{"formula": "monoclinic Ni4SiGe3", "sg": "Cm, no. 8", "xc": "r2SCAN+rVV10", "volume [Å³/atom]": 12.8}
{"formula": "trigonal NaCuInGaO4", "sg": "P3m1, no. 156", "xc": "PBE", "volume [Å³/atom]": 13.6}